Calculated properties

Compound	Symmetry	System	Functional	Result	experiment
SnS2	I4_1/amd	substitutional calcium impurity at the tin site, 1 in 8	DFT (PBEsol)	computed largest gap near EF 0.886 eV; computed HOMO-LUMO energy gap ΔEHL 0.000 eV	undoped SnS2 (P-3m1): band gap 2.2 eV (298 K, direct)
CsRbAg6S4	C2/m	-	hybrid DFT (HSE06)	incompressibility 10 GPa	-